According to r2SCAN with HSE06 band edges, the YC₂/β-Ga₂O₃ (001) interface (remark: this method failed its lab check) has a Schottky barrier Φn of 0.04 eV and a Schottky barrier Φp of 4.14 eV.